DFT (r2SCAN) predicts that Nd2TiO5 in Pnma has an enthalpy of formation of -3.63 eV per atom.
r²SCAN+U predicts that NaFeZr2F11 in C2/m has an enthalpy of formation of -3.64 eV per atom.
DFT (r2SCAN) predicts that CaPd3O4 in Pm-3n has an enthalpy of formation of -1.35 eV per atom.
DFT (r2SCAN) predicts that SrMgH4 in Cmc21 has an enthalpy of formation of -0.49 eV per atom.